Computed values

CsNaZn3O4 [Cm] was studied in DFT-r2SCAN, where its magnetic moment equals 0.0 μB per atom.

HfFe4As2 [P42/mnm] was studied in DFT-r2SCAN, where its magnetic moment equals 1.4 μB per atom.